First-principles data

We ran DFT-PBEsol on Sr4GeS5 (I4) and found that its mh* (harmonic average over directions) is 1.373 m₀, its Hill-averaged shear modulus GH is 29.09 GPa, its VRH-averaged elastic modulus E is 73.24 GPa, its elastic stiffness coefficient c11 is 111.1 GPa and its elastic stiffness coefficient c12 is 26.44 GPa.
When ordered AlP0.6Sb0.4 (R3m) is calculated with MS0, the calculated Eg is 0.86 eV.